Simulation summary

Task: estimate the phonons at Γ and the response to a field (r²SCAN) result for monoclinic Al2Au3CuGa2Te8 (P2).
Answer: AMSET input static dielectric constant ε_0 15.2 and effective phonon energy for polar optical scattering 14 meV

Task: estimate the r²SCAN+rVV10 result for tetragonal germanium(IV) sulfide (P42/nmc) (temperature: 300).
Answer: LTC in the direction of easiest heat flow at 300 K from the phonon Boltzmann equation at the r2SCAN level 35.90 W/(m·K), r2SCAN-BTE orientationally averaged lattice thermal conductivity at 300 K in the isotopically pure limit 25.73 W/(m·K), fractional four-phonon contribution to the inverse lifetime of heat-carrying phonons at 300 K from Boltzmann transport theory at the r2SCAN level 9.0 %, Λ_50 at 300 K (phonon BTE, r2SCAN) 51.9 nm, a-axis lattice thermal conductivity at 300 K (r2SCAN, phonon BTE) 35.90 W/(m·K) and lattice thermal conductivity along the b axis at 300 K (BTE, r2SCAN) 35.90 W/(m·K)

Q: What does DFT (r2SCAN) give for orthorhombic MoN4ReTa4 (Cmmm)?
A: The total magnetic moment per atom is 0.00 μB/atom.

Q: What does r²SCAN+rVV10 give for the orthorhombic CY3(011) surface (Immm)?
A: The surface energy γ is 1.16 J m-2.